First-principles data

r2SCAN+rVV10 gives the reaction Si-H + NH3 → Si-NH2 + H2 of one molecule with one Si-H bond in a-SiC:H with 42 at.% H (modeled as Si$_{40}$C$_{44}$H$_{60}$) (at one 1.49 Å bond picked for a low transition state, with the attacked Si bonded to 1 H and 3 C, and the leaving H to 1 Si, with the molecule beside it, before it reacts) (remark: the glass is a bond-switching model) an atoms-in-molecules (AIM) charge on the Si undergoing attack of 2.72 e, a Bader charge on the leaving H atom of -0.67 e, a Bader charge on the N atom of the molecule of -1.20 e and a transferred-H Bader charge of 0.40 e. r2SCAN+rVV10 gives the reaction Si-O + CH3OH → Si-OCH3 + H-O of one molecule with one Si-O bond in organosilicate glass (SiCOH) with two methyl groups to three Si (modelled as Si27C18O45H54) (at one 1.62 Å bond picked as typical, with the attacked Si bonded to 3 O and 1 C, and the leaving O to 2 Si at an angle of 150° to the bond, before the molecule comes) (remark: the glass is a bond-switching model) an atoms-in-molecules (AIM) charge on the Si undergoing attack of 3.16 e and a Bader charge on the leaving O atom of -1.64 e. r2SCAN+rVV10 predicts that the reaction Si-CH3 + NH3 → Si-NH2 + CH4 of one molecule with one Si-CH3 bond in Si$_{22}$C$_{22}$O$_{33}$H$_{66}$ model of organosilicate glass (SiCOH) with a methyl-to-silicon ratio of 1 (at one 1.84 Å bond picked for a low product, with the attacked Si bonded to 3 O and 1 C, and the leaving C to 3 H and 1 Si at angles of 110°, 112° and 112° to the bond, before the molecule comes) (remark: the glass is a bond-switching model) has an atoms-in-molecules (AIM) charge on the Si undergoing attack of 3.14 e and a Bader charge on the leaving C atom of -0.75 e. r2SCAN+rVV10 gives the reaction Si-O + HBr → Si-Br + H-O of one molecule with one Si-O bond in amorphous SiO2 (at one 1.62 Å bond picked for a low product, with the attacked Si bonded to 4 O, and the leaving O to 2 Si at an angle of 143° to the bond, with the molecule beside it, before it reacts) (remark: a learned potential made the glass) an atoms-in-molecules (AIM) charge on the Si undergoing attack of 3.26 e, a Bader charge on the leaving O atom of -1.63 e, a Bader charge on the Br atom of the molecule of -0.13 e and a transferred-H Bader charge of 0.16 e. r2SCAN+rVV10 predicts that the reaction Si-O + H2 → Si-H + H-O of one molecule with one Si-O bond in Si$_{40}$O$_{40}$N$_{18}$C$_{10}$H$_{14}$ model of amorphous SiOCN with 11 at.% hydrogen (at one 1.63 Å bond picked as typical, with the attacked Si bonded to 2 O, 1 N and 1 C, and the leaving O to 2 Si at an angle of 126° to the bond, in the product) (remark: the glass is a bond-switching model; the attacked bond doesn't fully break) has an atoms-in-molecules (AIM) charge on the Si undergoing attack of 2.97 e, a Bader charge on the leaving O atom of -1.54 e, a Bader charge on the attacking H atom of the molecule of -0.68 e and a transferred-H Bader charge of 0.68 e. r2SCAN+rVV10 gives the reaction Si-C + HBr → Si-Br + H-C of one molecule with one Si-C bond in amorphous SiCN:H with a hydrogen content of 39 at.% (simulation cell Si$_{36}$N$_{22}$C$_{28}$H$_{54}$) (at one 1.89 Å bond picked for a low transition state, with the attacked Si bonded to 1 H, 2 N and 1 C, and the leaving C to 1 H and 3 Si at angles of 99°, 112° and 124° to the bond, in the product) (remark: the glass is a bond-switching model) an atoms-in-molecules (AIM) charge on the Si undergoing attack of 2.84 e, a Bader charge on the leaving C atom of -1.33 e, a Bader charge on the Br atom of the molecule of -0.70 e and a transferred-H Bader charge of -0.02 e. r2SCAN+rVV10 predicts that the reaction Si-N + H2O → Si-OH + H-N of one molecule with one Si-N bond in amorphous silicon nitride with 20 at.% incorporated H (SiN:H, simulated as Si$_{44}$N$_{62}$H$_{26}$) (at one 1.8 Å bond picked as typical, with the attacked Si bonded to 4 N, and the leaving N to 3 Si at angles of 113° and 140° to the bond, before the molecule comes) (remark: the glass is a bond-switching model) has an atoms-in-molecules (AIM) charge on the Si undergoing attack of 3.08 e and a Bader charge on the leaving N atom of -2.30 e. r2SCAN+rVV10 predicts that the reaction Si-O + H2 → Si-H + H-O of one molecule with one Si-O bond in fluorosilicate glass (SiOF) with 7% F (modelled as Si36F8O68) (at one 1.62 Å bond picked for a low transition state, with the attacked Si bonded to 1 F and 3 O, and the leaving O to 2 Si at an angle of 122° to the bond, at the transition state) (remark: the glass is a bond-switching model) has an atoms-in-molecules (AIM) charge on the Si undergoing attack of 3.22 e, a Bader charge on the leaving O atom of -1.54 e, a Bader charge on the attacking H atom of the molecule of -0.57 e and a transferred-H Bader charge of 0.54 e. r2SCAN+rVV10 gives the reaction Si-C + H2O → Si-OH + H-C of one molecule with one Si-C bond in hybrid organosilica glass (SiCOH) with CH$_{2}$ substituted for one in four bridging oxygens (simulation cell Si$_{32}$C$_{16}$O$_{48}$H$_{32}$) (at one 1.87 Å bond picked for a low product, with the attacked Si bonded to 2 O and 2 C, and the leaving C to 2 H and 2 Si at angles of 107°, 111° and 116° to the bond, at the transition state) (remark: the glass is a bond-switching model) an atoms-in-molecules (AIM) charge on the Si undergoing attack of 3.07 e, a Bader charge on the leaving C atom of -1.27 e, a Bader charge on the O atom of the molecule of -1.34 e and a transferred-H Bader charge of 0.42 e. r2SCAN+rVV10 gives the reaction Si-N + NH3 → Si-NH2 + H-N of one molecule with one Si-N bond in silicon-rich hydrogenated amorphous silicon nitride (SiN:H) with 13% H (modelled as Si52N56H16) (at one 1.83 Å bond picked for a low product, with the attacked Si bonded to 3 N and 1 Si, and the leaving N to 3 Si at angles of 114° and 125° to the bond, before the molecule comes) (remark: the glass is a bond-switching model) an atoms-in-molecules (AIM) charge on the Si undergoing attack of 1.92 e and a Bader charge on the leaving N atom of -2.24 e. r2SCAN+rVV10 gives the reaction Si-N + NH3 → Si-NH2 + H-N of one molecule with one Si-N bond in Si$_{28}$B$_{24}$N$_{54}$C$_{8}$H$_{10}$ model of amorphous SiBCN with 8 at.% hydrogen (at one 1.74 Å bond picked as typical, with the attacked Si bonded to 4 N, and the leaving N to 1 B and 2 Si at angles of 116° and 121° to the bond, at the transition state) (remark: the glass is a bond-switching model; other bonds change too; the attacked bond doesn't fully break) an atoms-in-molecules (AIM) charge on the Si undergoing attack of 3.11 e, a Bader charge on the leaving N atom of -2.13 e, a Bader charge on the N atom of the molecule of -1.49 e and a transferred-H Bader charge of 0.49 e. r2SCAN+rVV10 predicts that the reaction Si-N + HF → Si-F + H-N of one molecule with one Si-N bond in hydrogenated amorphous silicon carbonitride (SiCN:H) with 21% H (modelled as Si46N32C26H28) (at one 1.77 Å bond picked for a low transition state, with the attacked Si bonded to 1 H and 3 N, and the leaving N to 3 Si at angles of 113° and 116° to the bond, before the molecule comes) (remark: the glass is a bond-switching model) has an atoms-in-molecules (AIM) charge on the Si undergoing attack of 2.99 e and a Bader charge on the leaving N atom of -2.31 e. r2SCAN+rVV10 gives the reaction Si-O + H2 → Si-H + H-O of one molecule with one Si-O bond in OSG network (SiCOH) of composition Si$_{30}$C$_{10}$O$_{55}$H$_{30}$ with a third as many CH3 groups as silicon atoms (at one 1.61 Å bond picked as typical, with the attacked Si bonded to 4 O, and the leaving O to 2 Si at an angle of 132° to the bond, at the transition state) (remark: the glass is a bond-switching model) an atoms-in-molecules (AIM) charge on the Si undergoing attack of 3.22 e, a Bader charge on the leaving O atom of -1.54 e, a Bader charge on the attacking H atom of the molecule of -0.60 e and a transferred-H Bader charge of 0.57 e.